[r2SCAN on HSE06 geometries] diamond cubic elemental silicon (space group Fd-3m, cubic), Al–Co complex (Al_Si–Co_i), charge 0, spin 1, about C3v symmetry, nucleus: Si with 4 Si at 2.35 to 2.36 Å, 4.58 Å from the atom with the most spin, mean of 3 alike (remark: the isotropic part lacks core polarization): isotropic ²⁹Si hyperfine coupling a = -4.51 MHz, axial ²⁹Si hyperfine coupling b (A∥ = a + 2b) = -0.66 MHz
[HSE06] 4H-carborundum (space group P63mc, hexagonal), Fe dopant on a Si site, 4H polytype, charge +2, spin 1, on the hexagonal site of Si, about C3v symmetry, nucleus: Si with 4 C at 1.88 to 1.89 Å, 5.33 Å from the atom with the most spin, mean of 9 alike (remark: may be spin-contaminated; the isotropic part lacks core polarization): isotropic ²⁹Si hyperfine coupling a = -1.53 MHz, axial ²⁹Si hyperfine coupling b (A∥ = a + 2b) = -0.13 MHz
[r2SCAN on HSE06 geometries] beta-Si3N4 (space group P63/m), O on N's site next to a vacancy of N, charge -1, spin 1/2, on the N site with 3 Si at a mean 1.73 Å and the N site with 3 Si at a mean 1.74 Å, about Cs symmetry, nucleus: Si with 2 N at 1.90 to 1.91 Å and 2 Si at 2.33 Å, with the most spin (remark: the isotropic part lacks core polarization): isotropic ²⁹Si hyperfine coupling a = -306 MHz, axial ²⁹Si hyperfine coupling b (A∥ = a + 2b) = -70.2 MHz
[HSE06] low quartz (silicon(IV) oxide), Ag dopant on a Si site, charge 0, spin 1/2, about C2 symmetry, nucleus: Si with 4 O at 1.61 to 1.62 Å, 4.13 Å from the atom with the most spin, mean of 2 alike (remark: HSE06, which gave the structure, may spread the hole too far; the isotropic part lacks core polarization): isotropic ²⁹Si hyperfine coupling a = -1.34 MHz, axial ²⁹Si hyperfine coupling b (A∥ = a + 2b) = -0.40 MHz